Computed values

When Ir3Zn in R-3m is calculated with r2SCAN, the magnetic moment per atom is 0.00 μ_B/atom.
We ran r2SCAN+rVV10 on AlHLiP in P3m1, #156 and found that its magnetic moment per atom is 0.00 μ_B/atom.